## Zn substituting for Li at a (11-20)-oriented 180° domain wall in R3c LiNbO3, Y-type domain wall, defect charge +1, position (0.25, 0.25, 0.25) referred to the paraelectric parent's rhombohedral cell, one defect per 82 Å² in the wall plane
r²SCAN+rVV10 results
distance from Zn to its nearest bonded neighbor at the lowest-energy domain-wall site: 1.99 Å
QTAIM (Bader) net charge of Zn at its lowest-energy position at the domain wall: 1.38 e
shortest Zn bond length in the preferred domain: 2.00 Å
AIM charge of Zn (Bader partitioning) in the domain of lowest energy: 1.39 e

## Zn replacing Al at the 180° (11-20) DW in wurtzite-phase AlN, armchair IDB, q = -1, 107 Å² of boundary per defect
r²SCAN+rVV10 results
distance from Zn to its nearest bonded neighbor at the lowest-energy domain-wall site: 2.01 Å
QTAIM (Bader) net charge of Zn at its lowest-energy position at the domain wall: 1.09 e
shortest Zn bond length in the preferred domain: 2.01 Å
AIM charge of Zn (Bader partitioning) in the domain of lowest energy: 1.09 e